Computed values

At the r2SCAN+SOC level, cinnabar (HgS) [P3221] shows a 900 K conductivity-to-relaxation-time ratio (undoped) of 0.00036 ×10¹⁸ per Ω m s.

According to DFT-r2SCAN, chalcopyrite CuAlSe2 [I-42d] has a sum of the elastic compliance constants s11 and s12 at 0 K of 12.1 1/TPa, an elastic compliance constant s13 at T = 0 K of -7.22 1/TPa and an elastic compliance constant s33 at T = 0 K of 18.8 1/TPa.

At the r2SCAN+SOC level, electrons in Ca2MgAsP [Cmc21] shows a peak τ-scaled power factor σS²/τ at 300 K under the constraint abs(S) ≥ 100 μV K⁻¹ of 4.4 ×10¹⁰ W/(m K² s) and a peak τ-scaled power factor σS²/τ at 600 K under the constraint abs(S) ≥ 100 μV K⁻¹ of 15 ×10¹⁰ W/(m K² s).

According to DFT-r2SCAN, rhombohedral Ag1 O6 Pt1 Sr3 [#167] has a √⟨u_c²⟩ of Ag at 298 K of 0.065 Å, an Ag RMS displacement ⊥ c at 298 K of 0.170 Å, a √⟨u_c²⟩ of Sr at 298 K of 0.081 Å, a Sr RMS displacement ⊥ c at 298 K of 0.081 Å, a √⟨u_c²⟩ of Pt at 298 K of 0.055 Å and a Pt RMS displacement ⊥ c at 298 K of 0.059 Å.